A neutral selenium antisite on the platinum site in PtS2Se2Ti [Pm] (24-site supercell, all Δμ = 0 relative to the elemental phases) was studied in MS0 (remark: doubtful: it includes the strain energy of another functional's geometry), where its formation enthalpy equals 2.21 eV.
Within r²SCAN, a neutral vacant sulfur site (next to 3 Hg and 1 Zn) in Hg3MgS6Zn2 [Cm] (36-site supercell, all Δμ = 0 relative to the elemental phases) is found to have a formation enthalpy of 1.64 eV.
A neutral vacant ruthenium site (14-fold site) in Ru3Ta4W [I4/mmm] (32-site supercell, all Δμ = 0 relative to the elemental phases) was studied in r²SCAN, where its formation enthalpy equals 1.98 eV.
A neutral interstitial hydrogen atom in La2NiO6Zn [C2/m] (40-site supercell, all Δμ = 0 relative to the elemental phases) was studied in r²SCAN, where its formation enthalpy equals 0.24 eV.
Within r²SCAN, a neutral vacant oxygen site (3-fold site) in BiNaO6Zr2 [C2/m] (30-site supercell, all Δμ = 0 relative to the elemental phases) is found to have a formation enthalpy of 4.36 eV.
Within BEEF-vdW, a neutral Cu-on-Sn antisite in CuSn2GaO4 [C2/m] (32-atom cell, from the pure elements) (remark: doubtful: it includes the strain energy of another functional's geometry) is found to have a formation enthalpy of 1.78 eV.
Within mBEEF, a neutral vacant indium site in CaIn2Pd4Sr [P-6m2] (32-site supercell, all Δμ = 0 relative to the elemental phases) (remark: doubtful: it includes the strain energy of another functional's geometry) is found to have a formation enthalpy of 2.38 eV.
Within MACE-MPA-0 (machine-learned potential), a neutral magnesium antisite on the scandium site (site 1 of 2) in Mg3O8Sc2Si [Cm] (28-site supercell, all Δμ = 0 relative to the elemental phases) is found to have a formation enthalpy of 3.17 eV.
Within HSE, a neutral vacant scandium site in Ir4ScY3 [P4/mmm] (32-site supercell, all Δμ = 0 relative to the elemental phases) (remark: doubtful: it includes the strain energy of another functional's geometry) is found to have a formation enthalpy of 5.31 eV.
A neutral vacant zinc site (site 1 of 5) in MgS2Se4Zn5 [Cm] (24-site supercell, all Δμ = 0 relative to the elemental phases) was studied in GGA-PBEsol (remark: doubtful), where its formation enthalpy equals 3.43 eV.
Within r²SCAN, a neutral titanium antisite on the zirconium site in ordered Zr0.25Ti0.75Fe [P4/mmm] (32-site supercell, all Δμ = 0 relative to the elemental phases) is found to have a formation enthalpy of -0.72 eV.
A neutral interstitial boron atom in Fe2Pt [Pnma] (24-atom supercell, Fe-rich conditions) was studied in HSE (remark: doubtful: it includes the strain energy of another functional's geometry), where its formation enthalpy equals 1.54 eV.
A neutral Ga-on-Mg antisite in MgGaSnN3 [Cc] (36-atom cell, from the pure elements) was studied in HSE (remark: doubtful: it includes the strain energy of another functional's geometry), where its formation enthalpy equals 2.06 eV.
Within HSE, a neutral interstitial hydrogen atom in Ag2CuSnTe4 [I-42m] (32-site supercell, all Δμ = 0 relative to the elemental phases) (remark: doubtful: it includes the strain energy of another functional's geometry) is found to have a formation enthalpy of 0.24 eV.
Within PET-OMat-S (machine-learned potential), a neutral vacant silicon site in LaRh6SbSi3 [P-6m2] (33-site supercell, all Δμ = 0 relative to the elemental phases) is found to have a formation enthalpy of 3.18 eV.
Within PET-OMAD-S (machine-learned potential), a neutral vacant palladium site (site 3 of 3) in Lu3Pd4 [R-3] (28-atom supercell, Lu-rich conditions) is found to have a formation enthalpy of -0.04 eV.
A neutral zirconium antisite on the hafnium site in ordered Hf0.25Zr0.75Bi [Pmmn] (32-site supercell, all Δμ = 0 relative to the elemental phases) was studied in BEEF-vdW (remark: doubtful: it includes the strain energy of another functional's geometry), where its formation enthalpy equals -0.39 eV.
A neutral antimony antisite on the scandium site in GeSb2Sc2Te7 [P-3m1] (36-site supercell, all Δμ = 0 relative to the elemental phases) was studied in HSE (remark: doubtful: it includes the strain energy of another functional's geometry), where its formation enthalpy equals 2.84 eV.
Within DFT-LDA, a neutral vacant indium site (site 1 of 2) in Ag15In4Sn [P4/mmm] (40-site supercell, all Δμ = 0 relative to the elemental phases) (remark: doubtful: it includes the strain energy of another functional's geometry) is found to have a formation enthalpy of 1.66 eV.
A neutral manganese antisite on the gold site (site 3 of 5) in Ag3Au12Mn [P4/mmm] (32-site supercell, all Δμ = 0 relative to the elemental phases) was studied in OFR2 (remark: doubtful: it includes the strain energy of another functional's geometry), where its formation enthalpy equals -0.04 eV.
Within r²SCAN, a neutral vacant copper site in CuPtSb [F-43m] (24-site supercell, all Δμ = 0 relative to the elemental phases) is found to have a formation enthalpy of 0.24 eV.
Within PET-OMat-S (machine-learned potential), a neutral Ti vacancy in Sc3TiIr4 [P4/mmm] (32-atom cell, from the pure elements) is found to have a formation enthalpy of 3.16 eV.
Within r²SCAN, a neutral vacant aluminum site (next to 1 As and 3 P) in Al2AsIn2P3 [Cm] (32-site supercell, all Δμ = 0 relative to the elemental phases) is found to have a formation enthalpy of 3.83 eV.
A neutral W vacancy (next to 3 S and 3 Se) in TaW3S3Se5 [P3m1] (36-atom cell, from the pure elements) was studied in HSE06+D3(BJ) (remark: doubtful: it includes the strain energy of another functional's geometry), where its formation enthalpy equals 6.20 eV.